Computed values

At the PBEsol on HSE06 geometries level, a missing Al atom paired with a Ca dopant on an Al site in alpha-alumina (q = -3, S = 1/2, approximately C1 symmetry) shows a summed spin population Σρ(Al) of 0.01 electrons, a summed spin population Σρ(Ca) of 0.01 electrons and a summed spin population Σρ(O) of 0.98 electrons. According to DD-PBE0 on HSE06 geometries, a Zr dopant on an Al site paired with a Ge dopant on an Al site in wurtzite aluminum nitride (charge state +1, total spin 1/2, point group approx. Cs) (remark: this charge is never the stable one) has a summed spin population Σρ(Al) of 0.15 electrons, a summed spin population Σρ(Ge) of 0.02 electrons, a summed spin population Σρ(N) of 0.23 electrons and a summed spin population Σρ(Zr) of 0.60 electrons.